LDA gives Ti solute at the fcc Cu Σ5 (001) twist boundary (occupying Cu lattice sites, 1.56 solutes per nm²) (remark: the functionals differ on the solute's moment) a m_Ti, magnetic moment of the Ti solute of 0.00 μ_B.